DFT results

We ran r2SCAN and HSE06 on BaIrTeO₆ [P312] and found that its longitudinal e_max is 0.14 C/m², its maximum d33 over all directions is 2.2 pC/N, its maximum piezoelectric strain constant in shear is 5.0 pC/N, its hydrostatic d coefficient magnitude is 0.0 pC/N, its effective g33 along the optimum direction is 22.4 mV m/N and its maximum k_t² is 0.1 %.